## La6As3TeSe2 [No. 2]
r²SCAN+D4 results
average DOS within approximately ±0.4 eV of the Fermi level: 0.409 states/eV per atom

## VRhNi2 [No. 123]
hybrid DFT (HSE06) results
average DOS within approximately ±0.4 eV of the Fermi level: 0.546 states/eV per atom

## CoPd3Si4 [No. 6], Co-site Al (Al_Co), 1 in 4
WC results
average DOS within approximately ±0.4 eV of the Fermi level: 0.303 states/eV per atom

## MgTi4O8 [No. 119], neutral Ti interstitial (Ti_i), 26-atom cell
DFT (r2SCAN) results
remark: doubtful: the average over energy may be far from the value at the Fermi level itself, and can even change the other way
average DOS within approximately ±0.4 eV of the Fermi level: 0.389 states/eV per atom